We ran r2SCAN+rVV10 on an isolated Cu adatom on Cu(111) carrying one Cl atom per four surface atoms (remark: the added element's arrangement is assumed) and found that its nearest-neighbor Cl distance at the lowest-energy site is 2.14 angstrom, its adsorption height at the most stable site, measured from the clean surface's topmost atom is 0.18 angstrom, its Bader charge at the most stable site is 0.56 e and its unsigned Hirshfeld spin moment of the adatom in its ground-state adsorption site is 0.00 Bohr magnetons.